According to r2SCAN meta-GGA, ZrSiC2 (P63mc) has a reciprocal of the direction-averaged inverse hole effective mass of 0.717 m₀.
According to DFT (PBE), Na2LaYO4 (C2/m) (-1% uniaxial strain along [100]) has a reciprocal of the direction-averaged inverse hole effective mass of 1.508 m₀, an energy difference ΔE with respect to the unstrained lattice of 0.472 meV/atom and a σ (uniaxial, tension positive) of -0.901 GPa.
According to DFT (PBE), ilmenite-type zinc metagermanate (uniaxially strained by -2% along [1-100]) (remark: doubtful) has a reciprocal of the direction-averaged inverse hole effective mass of 1.937 m₀.
At the MS2 level, GaBN2 (R3m) shows a reciprocal of the direction-averaged inverse hole effective mass of 0.549 m₀.
At the DFT (PBEsol) level, YPaO4 (I41/amd) ((001) biaxial strain, ε = +1.5%) shows a reciprocal of the direction-averaged inverse hole effective mass of 1.098 m₀, an energy difference ΔE with respect to the unstrained lattice of 7.629 meV/atom and a ⟨σ_∥⟩ (tension positive) of 6.335 GPa.
At the GLLB-SC level, CdZnSi2O6 (R3) ((0001) biaxial strain, ε = +1.5%) (remark: doubtful) shows a reciprocal of the direction-averaged inverse hole effective mass of 2.358 m₀.
According to DFT (PBEsol), TaNb2AsO10 (Pm) (at p = 4 GPa) (remark: doubtful: the gap is so narrow that the bands may be inverted) has a reciprocal of the direction-averaged inverse hole effective mass of 1.763 m₀.
At the AM05 level, BiAlO3 (R3m) (uniaxially strained by -0.75% along [11-20]) shows a reciprocal of the direction-averaged inverse hole effective mass of 1.367 m₀.
At the DFT (PBE) level, A-type Y2O3 (P-3m1) (at 2.5 GPa) shows a reciprocal of the direction-averaged inverse hole effective mass of 0.890 m₀.
According to DFT (PBEsol), BeCrN2 (P63/mmc) has a reciprocal of the direction-averaged inverse hole effective mass of 0.881 m₀.
According to DFT (PBEsol), PbSrZr2O6 (R3m) (in the unit cell of PbCaZr2O6) has a reciprocal of the direction-averaged inverse hole effective mass of 1.520 m₀.
At the GLLB-SC level, Ge3SSeTe (P3m1) shows a reciprocal of the direction-averaged inverse hole effective mass of 0.309 m₀.
At the r2SCAN meta-GGA level, SrPbHf2S6 (Amm2) shows a reciprocal of the direction-averaged inverse hole effective mass of 0.420 m₀.
At the rev-vdW-DF2 level, WMo3O8 (P-6m2) (uniaxially strained by +1% along [1-100]) shows a reciprocal of the direction-averaged inverse hole effective mass of 0.553 m₀, an energy difference ΔE with respect to the unstrained lattice of 1.423 meV/atom and a σ (uniaxial, tension positive) of 4.143 GPa.
According to r2SCAN meta-GGA, Pb2ZrHfO6 (Pmm2) (remark: doubtful) has a reciprocal of the direction-averaged inverse hole effective mass of 0.600 m₀.
At the r2SCAN+rVV10 level, Sc2GeHfO6 (R-3) (at p = 3 GPa) shows a reciprocal of the direction-averaged inverse hole effective mass of 1.186 m₀.
According to r2SCAN+rVV10, Sr2BiNbO6 (Amm2) has a reciprocal of the direction-averaged inverse hole effective mass of 1.292 m₀.
According to DFT-LDA, YLaAl2O6 (P-3m1) (on the lattice of YLuAl2O6) has a reciprocal of the direction-averaged inverse hole effective mass of 1.621 m₀.
According to DFT (PBE), Ga2AlN3 (P3m1) has a reciprocal of the direction-averaged inverse hole effective mass of 0.466 m₀.
At the DFT (PBE) level, BaPbHf2O6 (I-42m) (remark: doubtful) shows a reciprocal of the direction-averaged inverse hole effective mass of 2.165 m₀.
According to GFN1-xTB (tight binding), W4S5Se3 (P3m1) ((0001) biaxial strain, ε = -2%) (remark: doubtful) has a reciprocal of the direction-averaged inverse hole effective mass of 0.882 m₀.
At the PBE+U level, Ca2ZrTiO6 (P4/mmm) (remark: doubtful) shows a reciprocal of the direction-averaged inverse hole effective mass of 1.429 m₀.
According to DFT (PBE), Tl2TeCl6 (Fm-3m) (-2% uniaxial strain along [001]) has a reciprocal of the direction-averaged inverse hole effective mass of 2.659 m₀.
According to r2SCAN meta-GGA, ScInAlN3 (P3m1) (ordered, space group P3m1, 25% unlike pairs) has a reciprocal of the direction-averaged inverse hole effective mass of 0.862 m₀ and an energy relative to the P-3m1 ordering with 33% unlike pairs of -3.775 meV/atom.